Simulation summary

Calculations on substitutional Hf on the Nb site (Hf_{Nb}) (8-fold site) in Ru7Nb6Ta in P-1 (1 in 12) with r2SCAN yield a lattice constant a of 4.402 Å, a lattice constant b of 5.456 Å, a lattice constant c of 9.554 Å, a mean distance from the doped site to its 8 nearest neighbours of 2.710 Å and a change in volume per atom of 0.363 %.